Formula & Case & Functional & Remark & Result \\
\hline
Nb_2 cluster on Si(111):H with each top-layer Si atom bonded to one H & energetically lowest form found, including reactive binding to the surface & HSE06+D3(BJ)//r²SCAN+rVV10 & the same calculation in r2SCAN+rVV10 missed its lab check; it reacts with the surface, and a lower structure may well be missing & binding energy per atom against isolated adatoms (positive if bound) 0.89 eV; binding energy per atom against free atoms (positive if bound) 4.39 eV \\
Mo_2/TiN(100) (clean surface) & putative global minimum, unreacted with the surface & r²SCAN+rVV10 & this method missed its lab check & binding energy per atom against isolated adatoms (positive if bound) 1.15 eV; energy to detach one atom as an isolated adatom 2.30 eV; energy per atom relative to the bulk metal 2.85 eV; binding energy per atom against free atoms (positive if bound) 3.14 eV \\
graphene with an adsorbed Fe_4 cluster & putative global minimum, unreacted with the surface & r²SCAN+rVV10 & this method missed its lab check & binding energy per atom against isolated adatoms (positive if bound) 1.54 eV; energy to detach one atom as an isolated adatom 2.40 eV; energy per atom relative to the bulk metal 2.69 eV; binding energy per atom against free atoms (positive if bound) 2.19 eV; energy to split into adsorbed clusters of 2 and 2 atoms 3.09 eV \\
2-atom Ag cluster on α-SiO$_{2}$(101) (cristobalite) with a surface F density of 4.9 nm⁻² & putative global minimum, unreacted with the surface & GGA-PBEsol & the same calculation in r2SCAN+rVV10 missed its lab check & binding energy per atom against isolated adatoms (positive if bound) 1.00 eV; energy to detach one atom as an isolated adatom 1.99 eV; energy per atom relative to the bulk metal 2.04 eV; binding energy per atom against free atoms (positive if bound) 1.05 eV \\
Ni_6 on clean α-Al$_{2}$O$_{3}$(0001) & putative global minimum, unreacted with the surface & GGA-PBEsol & the same calculation in r2SCAN+rVV10 missed its lab check; the flat form isn't level & binding energy per atom against isolated adatoms (positive if bound) 1.82 eV; energy to detach one atom as an isolated adatom 2.47 eV; energy per atom relative to the bulk metal 1.66 eV; binding energy per atom against free atoms (positive if bound) 3.80 eV; energy to split into adsorbed clusters of 4 and 2 atoms 2.53 eV; energy to split into adsorbed clusters of 3 and 3 atoms 3.07 eV \\
2-atom Ni cluster on bare distorted cubic TaN(100) & putative global minimum, unreacted with the surface & GGA-PBEsol & the same calculation in r2SCAN+rVV10 missed its lab check; a soft, vacancy-free slab, unlike the real crystal & binding energy per atom against isolated adatoms (positive if bound) 0.42 eV; energy to detach one atom as an isolated adatom 0.84 eV; energy per atom relative to the bulk metal 1.08 eV; binding energy per atom against free atoms (positive if bound) 4.38 eV \\
Mn_2/h-BN monolayer & putative global minimum, unreacted with the surface & r²SCAN+rVV10 & this method missed its lab check & binding energy per atom against isolated adatoms (positive if bound) 0.36 eV; energy to detach one atom as an isolated adatom 0.72 eV; binding energy per atom against free atoms (positive if bound) 0.53 eV \\
2-atom W cluster on β-Si3N4(0001) with 6.0 Si-H and 6.0 NH per nm² & energetically lowest form found, including reactive binding to the surface & rev-vdW-DF2 & the same calculation in r2SCAN+rVV10 missed its lab check; it reacts with the surface, and a lower structure may well be missing & binding energy per atom against isolated adatoms (positive if bound) 1.48 eV; energy per atom relative to the bulk metal 3.99 eV; binding energy per atom against free atoms (positive if bound) 4.74 eV \\
manganese cluster (n = 4) on a bare monoclinic-phase HfO$_{2}$(-111) substrate & putative global minimum, unreacted with the surface & GGA-PBEsol & the same calculation in r2SCAN+rVV10 missed its lab check; rests on an intact structure that is metastable against reacting with the surface; the program warned about an electronic state; its magnetic state differs between methods & binding energy per atom against isolated adatoms (positive if bound) 0.88 eV; energy to detach one atom as an isolated adatom 1.55 eV \\
a 4-atom Cu cluster on monolayer MoS2 & lowest form found, unreacted with the surface & rev-vdW-DF2 & the same calculation in r2SCAN+rVV10 missed its lab check & binding energy per atom against isolated adatoms (positive if bound) 0.71 eV; energy to detach one atom as an isolated adatom 1.16 eV; energy per atom relative to the bulk metal 1.49 eV; binding energy per atom against free atoms (positive if bound) 2.11 eV; energy to split into adsorbed clusters of 2 and 2 atoms 1.34 eV \\
Cu_n (n = 5) on O-precovered Mo(110) (½ ML O in threefold hollows, 2×1 periodicity) & putative global minimum, unreacted with the surface & GGA-PBEsol & the same calculation in r2SCAN+rVV10 missed its lab check; a larger cell may hold a lower, longer shape & binding energy per atom against isolated adatoms (positive if bound) 0.25 eV; energy to detach one atom as an isolated adatom 0.25 eV; energy per atom relative to the bulk metal 0.81 eV; binding energy per atom against free atoms (positive if bound) 3.26 eV \\
adsorbed niobium cluster of 4 atoms on single-layer WSe$_{2}$ & putative global minimum, unreacted with the surface & HSE06+D3(BJ)//r²SCAN+rVV10 & the same calculation in r2SCAN+rVV10 missed its lab check & binding energy per atom against isolated adatoms (positive if bound) 1.92 eV; binding energy per atom against free atoms (positive if bound) 3.86 eV; energy to split into adsorbed clusters of 2 and 2 atoms 3.97 eV \\
2-atom Ru cluster on bare NiSi(010), in the setting Pnma, whose b is the shortest axis & energetically lowest form found, including reactive binding to the surface & r²SCAN+rVV10 & this method missed its lab check; it reacts with the surface, and a lower structure may well be missing; the thin slab distorts; the surface is metastable, as it has a lower form & binding energy per atom against isolated adatoms (positive if bound) -0.05 eV; energy per atom relative to the bulk metal -0.30 eV; binding energy per atom against free atoms (positive if bound) 6.97 eV \\
Ag_5/GaN(10-10) (clean surface) & putative global minimum, unreacted with the surface & rev-vdW-DF2 & the same calculation in r2SCAN+rVV10 missed its lab check & binding energy per atom against isolated adatoms (positive if bound) 0.67 eV; energy to detach one atom as an isolated adatom 0.89 eV; energy per atom relative to the bulk metal 0.64 eV; binding energy per atom against free atoms (positive if bound) 2.13 eV; energy to split into adsorbed clusters of 3 and 2 atoms 0.72 eV \\
Co_6 cluster adsorbed on Rh(111) & putative global minimum, unreacted with the surface & r²SCAN+rVV10 & this method missed its lab check; the slab's magnetism may be an artefact & binding energy per atom against isolated adatoms (positive if bound) 0.52 eV; energy to detach one atom as an isolated adatom 0.82 eV; binding energy per atom against free atoms (positive if bound) 4.34 eV; energy to split into adsorbed clusters of 4 and 2 atoms 1.31 eV; energy to split into adsorbed clusters of 3 and 3 atoms 1.12 eV \\
Pt_3 cluster adsorbed on Ta(110) & putative global minimum, unreacted with the surface & RPBE & the same calculation in r2SCAN+rVV10 missed its lab check & binding energy per atom against isolated adatoms (positive if bound) -0.10 eV; energy to detach one atom as an isolated adatom -0.11 eV; energy per atom relative to the bulk metal -1.59 eV; binding energy per atom against free atoms (positive if bound) 6.42 eV \\